1. t-phase HfO₂ (space group P42/nmc) with 3.12 cation% In and 3.12 cation% Ta, unstressed, disorder represented by a single Hf₃₀InTaO₆₄ quasirandom cell: r2SCAN+rVV10 (remark: this method missed its lab check) E − E_Pca2_1 77.8 meV per formula unit
2. tetragonal (P42/nmc) ZrO2 with Ce on 12.5% of the cation sites, with the dopants clustered on neighbouring sites, stress-free, Zr28Ce4O64 cell: GGA-PBEsol (remark: the same calculation in r2SCAN+rVV10 missed its lab check) E − E_Pca2_1 4.3 meV per formula unit